First-principles data

CrMn<sub>2</sub>Si in #123; TPSS; near-Fermi-level density of states (DOS, window half-width ≈ 0.4 eV) 0.730 states/eV per atom
BaCa<sub>2</sub>ZnSe<sub>4</sub> in #63, neutral Se vacancy defect (next to 4 Ca), 32-atom cell; r2SCANh (remark: doubtful: the moment doesn't fit the electron count, so bands are partly filled on this k-mesh); calculated widest band gap in the vicinity of the Fermi level 1.599 eV; calculated gap between the highest occupied and lowest unoccupied levels 0.000 eV; net magnetic moment of the simulation cell (spin only) 0.750 μ_B; maximum spin magnetic moment on a single atom 0.028 μ_B
Sc4C2F in R-3m, neutral Sc vacancy (6-fold site), 28-atom cell; r2SCAN; average nearest-neighbor outward relaxation at the defect site 0.170 angstrom; greatest distance moved by any host atom 0.208 angstrom
4H-ZnS, Sb-on-S substitution (site 2 of 2), 1 in 16; HSE06 (remark: doubtful); calculated widest band gap in the vicinity of the Fermi level 1.761 eV; net magnetic moment of the simulation cell (spin only) 0.000 μ_B; maximum spin magnetic moment on a single atom 0.000 μ_B [measured: undoped ZnS (4H, P63mc): band gap 3.85 eV]
rocksalt InTe, neutral Te vacancy defect, 32-atom cell, In-rich; MACE-MPA-0 (machine-learned potential); E<sub>form</sub> 0.53 eV
Ni<sub>2</sub>AuZn, (100) thin film, about 8 Å thick (on the ordered crystal's own axes), with Ag for the outermost Au; HSE06 (remark: doubtful: the cells may differ in a second way, such as a distortion that only some of them made, so their differences needn't come from the stated change); maximum spin magnetic moment on a single atom 0.976 μ_B
MgPtAs in #216; LDA; near-Fermi-level density of states (DOS, window half-width ≈ 0.2 eV) 0.427 states/eV per atom; Fermi velocity averaged over the Fermi surface 7.105 10⁵ m/s
rhombohedral KNbO<sub>3</sub>; mBJ (remark: doubtful); orientationally averaged effective hole mass (harmonic average) 2.071 mₑ
ScInTiZnN in #47; PBEsol; near-Fermi-level density of states (DOS, window half-width ≈ 0.4 eV) 0.646 states/eV per atom; mixing enthalpy with respect to P4/mmm Sc<sub>2</sub>TiZnN and P4/mmm In<sub>2</sub>TiZnN -53.91 meV/atom
Ti2CAs in R-3m, Mn substituting for Ti, 1 in 14; PBEsol; substitution energy 1.67 eV
Ru<sub>2</sub>Co<sub>3</sub>, (100) thin film, about 11 Å thick ({211} on the underlying cubic axes), with Cu for the outermost Ru; r2SCAN; net spin moment 1.27 μ_B/atom
BaIn in Cmcm, (001) surface, 8.2 Å film; PBEsol; WF 2.66 eV